Computed values

DFT (r2SCAN) run on AgCuRu2O6 in Immm finished: atomic volume = 10.4 Å³ per atom
DFT (r2SCAN) run on AlLuMg3Yb3 in #166 finished: atomic volume = 26.3 Å³ per atom
r2SCAN+rVV10 run on H2Ni3O6 in #2 finished: atomic volume = 8.7 Å³ per atom
DFT (PBE) run on RbSbZn in #194 finished: atomic volume = 34.8 Å³ per atom
DFT (r2SCAN) run on KSe2Ta in #194 finished: atomic volume = 22.6 Å³ per atom
DFT (PBE) run on CuGe2LaPt in #129 finished: atomic volume = 19.3 Å³ per atom
DFT (r2SCAN) run on SrPdInF in P4/nmm finished: atomic volume = 21.6 Å³ per atom
DFT (r2SCAN) run on CCo6Mn2 in #221 finished: atomic volume = 11.0 Å³ per atom